## Sn2SeTe (P4/mmm)
r2SCAN results
volume: 29.9 Å³/atom

## CoPt2Pd (P4/mmm), spins up-up-down-down
r2SCAN results
largest spin moment on one atom: 2.165 μB

## Al8PAs3Sb4 (C2), +1.5% uniaxial strain along [010]
mBJ+SOC results
computed smallest direct gap: 1.847 eV

## Zr2TiS4Se2 (P3m1, trigonal), +1% axial strain in the [11-20] direction
HSE06+D3 results
mean transverse strain: -0.127 %

## Pd6NiAg (P4/mmm, tetragonal)
vdW-DF2 results
remark: doubtful
magnetic moment: 0.16 μB/atom

## KHf2PbO6 (C2/c, monoclinic)
MACE-MPA-0 (machine-learned potential) results
lowest optical phonon at the zone centre (negative if imaginary): -166.0 cm⁻¹

## B6As5Sb (Cm, monoclinic), fixed B6P5Sb cell
HSE06 results
computed band gap: 1.29 eV

## ZnZr4In5 (P4/mmm, tetragonal)
LDA results
density of states within about 0.2 eV of the Fermi level: 0.614 states/eV per atom

## Hf2Ga3 (P-1, triclinic)
PET-MAD-S 1.6 (machine-learned potential) results
bulk modulus: 106 GPa

## ordered AlTe0.5Se0.5 (P6_3mc, hexagonal)
r2SCAN+D3(BJ) results
volume: 28.0 Å³/atom

## B4NP2Sb (P3m1)
r2SCAN results
formation energy: 0.13 eV/atom

## hexagonal LiO, -3% biaxial strain parallel to (10-10)
r2SCAN results
energy relative to the unstrained cell: 10.98 meV/atom
mean in-plane stress, positive in tension: -7.027 GPa

## PtNiGeSi (Pm, monoclinic)
PBEsol results
density of states within about 0.2 eV of the Fermi level: 0.264 states/eV per atom

## In2Ga2AsSb3 (R-3m), -2.25% uniaxial strain along [0001]
AM05 results
remark: doubtful
density of states within about 0.2 eV of the Fermi level: 0.598 states/eV per atom

## Ta6W5Nb (Immm, orthorhombic)
PBEsol results
remark: without LO-TO splitting
highest zone-center phonon: 222 cm-1

## Na3CrBr6 (P-31c, trigonal), fixed Na3CrCl6 cell
PBEsol results
largest spin moment on one atom: 2.714 μB

## Cs2KCoC6N6 (Fm-3m, cubic)
WC results
remark: doubtful
electron effective mass: 5.63 m_e

## TaTi2O6 (P312)
PBEsol results
density of states within about 0.2 eV of the Fermi level: 0.630 states/eV per atom
spin polarisation near the Fermi level: 40.26 %
largest spin moment on one atom: 0.295 μB

## ordered Lu2Sn1.5Ge0.5O7 (R-3m, rhombohedral)
PBEsol results
volume: 12.0 Å³/atom

## ordered Cs2AgP0.5As0.5 (Amm2, orthorhombic), +1.6% biaxial (100) strain at constant perpendicular cell length
HSE06 results
mean distance to the nearest neighbour: 3.138 Å
shortest distance from Cs to its first shell of neighbours: 3.790 Å
longest distance from Cs to its first shell of neighbours: 4.530 Å

## Mn2Pd3Ag4Au2 (C2/m, monoclinic), FM spin arrangement
r2SCAN results
magnetic moment: 0.82 μB/atom

## W (Pm-3n)
r2SCAN+SOC results
density of states within about 0.2 eV of the Fermi level: 0.329 states/eV per atom

## GeH3BCl5PPb (P2_1/m, monoclinic), at 1 GPa
r2SCAN+rVV10 results
remark: doubtful
hole mass (harmonic mean over directions): 2.610 m_e

## CaCu2Sn2 (P4/nmm, tetragonal)
HSE06 results
computed band gap: 0.00 eV